Calculated properties

- monoclinic GeBiTe2Se [C2, No. 5], biaxial ε∥ = +1%, (001) plane: r2SCAN+D3(BJ) (remark: without LO-TO splitting) top optical phonon 300 cm-1
- CrTi2SiC4 [P3m1]: GGA-PBEsol net moment 0.24 μB/atom
- Ni2Se [Cmcm]: PBEsol+DMFT largest lasting moment of a d shell in the paramagnet 0.169 μB, largest instantaneous moment of a d shell 1.038 μB, mass enhancement of the quasiparticles 1.580
- cubic AlNiRuSc [F-43m, No. 216]: DFT-LDA density of states within about 0.2 eV of the Fermi level 0.270 states/eV per atom, mean Fermi velocity 3.524 10⁵ m/s